1. G-phase Al16Ni7Ti6: mBEEF (remark: doubtful: it includes the strain energy of another functional's geometry) formation energy -0.6 eV/atom
2. BaSiTe3 (P-1, No. 2): DFT (r2SCAN) formation energy -0.9 eV/atom
3. Mo2Ti3WC6 (C2/m, No. 12): hybrid DFT (HSE06) (remark: doubtful: it includes the strain energy of another functional's geometry) formation energy -0.5 eV/atom
4. Ba3SiS4O (R3m, No. 160): DFT (r2SCAN) formation energy -2.2 eV/atom
5. As4Sb4TeSe5 (P2/m): PET-MAD-S 1.6 (machine-learned potential) (remark: doubtful: it includes the strain energy of another functional's geometry) formation energy -0.1 eV/atom
6. Ga4Ag5 (I4/mmm, No. 139): hybrid DFT (HSE06) (remark: doubtful: it includes the strain energy of another functional's geometry) formation energy 0.0 eV/atom
7. orthorhombic gersdorffite (nickel arsenic sulfide): DFT (r2SCAN) formation energy -0.4 eV/atom
8. SnAg2MgTe4 (I-42m, No. 121): SevenNet-l3i5 (machine-learned potential) formation energy -0.3 eV/atom
9. Sc2ZrNiAu2Al3 (Amm2): optB86b-vdW (remark: doubtful: it includes the strain energy of another functional's geometry) formation energy -0.7 eV/atom
10. V6TeSe3 (Amm2, No. 38): rev-vdW-DF2 (remark: doubtful: it relaxed to a cell whose proportions differ from the given one's by over 8%) formation energy -0.5 eV/atom
11. ScSe (scandium monoselenide) (P6_3/mmc, No. 194): DFT-PBEsol formation energy -1.7 eV/atom
12. Mg6AgAl (I4/mmm): DFT (r2SCAN) formation energy 0.0 eV/atom
13. In3SbTe2 (C2/c): DFT (r2SCAN) formation energy -0.3 eV/atom
14. GaNiFeNb (I-4m2, No. 119): DFT-PBEsol formation energy -0.3 eV/atom
15. TlCl2Br (Cm, No. 8): DFT (LDA) (remark: doubtful: it includes the strain energy of another functional's geometry) formation energy -0.8 eV/atom
16. Hf3S5Te (R3): r2SCAN+rVV10 (remark: doubtful: it includes the strain energy of another functional's geometry) formation energy -1.7 eV/atom